Simulation summary

* BaV₂Cl₆ (P-31m): r²SCAN+U+rVV10 hole mass (in the ab plane) 15 m_e, hole mass (along c) 15 m_e
* BaPdO₂ (Cmcm): r2SCAN meta-GGA hole mass (along c) 0.37 m_e, hole mass (along a) 16 m_e
* CdC₁₂N₂H₁₀Br₂ (P-1): r²SCAN+rVV10 hole mass (at 2° from a) 0.73 m_e, hole mass (at 3° from [01−1]) 10 m_e, hole mass (at 7° from [011]) 40 m_e
* CsBaFe₂Br₈ (P1): r²SCAN+U+rVV10 hole mass (at 4° from b) 10 m_e
* AlSe (R-3m): r²SCAN+rVV10 hole mass (in the ab plane) 3.1 m_e, hole mass (along c) 0.20 m_e
* LiCuP₂O₆ (C2/c): r2SCAN meta-GGA hole mass (along c) 4.1 m_e, hole mass (along b) 5.7 m_e, hole mass (normal to the bc plane) 6.0 m_e
* C₁₃H₁₃FN₂OS (P-1): r²SCAN+rVV10 hole mass (at 8° from b) 3.4 m_e, hole mass (at 19° from [10−1]) 9.2 m_e, hole mass (at 21° from [111]) 24 m_e
* RbVBr₃ (P-3c1): r²SCAN+U+rVV10 hole mass (in the ab plane) 14 m_e, hole mass (along c) 4.5 m_e
* CsCaP₃O₉ (Pnma): r2SCAN meta-GGA hole mass (along b) 2.2 m_e
* NaCuScCl₅ (C2/c): r2SCAN meta-GGA hole mass (along b) 4.9 m_e, hole mass (at 4° from the normal to the bc plane) 5.9 m_e, hole mass (at 4° from c) 18 m_e
* Sr2CaI6 (C2/m): r²SCAN+rVV10 hole mass (at 20° from [10−1]) 0.50 m_e, hole mass (along b) 1.8 m_e, hole mass (at 22° from [101]) 1.9 m_e
* AgInGa₂Br₈ (P-3): r²SCAN+rVV10 hole mass (in the ab plane) 3.7 m_e, hole mass (along c) 3.1 m_e